First-principles data

Calculations on Fe2VSe4 [C2/m] with r2SCAN+rVV10 yield a highest mode slope of 4.9 cm-1/GPa, a highest mode Gruneisen parameter of 1.22, a least Gruneisen parameter of modes from 50 cm-1 of -0.3 and a bulk modulus of 62 GPa. Calculations on Y3IrO6 [#148] with r²SCAN yield an electron Frohlich coupling of 4.28, an electron polaron binding of 274 meV, a hole Frohlich coupling of 5.40, a hole polaron binding of 353 meV and a mean longitudinal polar phonon of 60 meV.